Calculated properties

- CaSb (P63/mmc): BLYP mean atomic volume 35 Å³/atom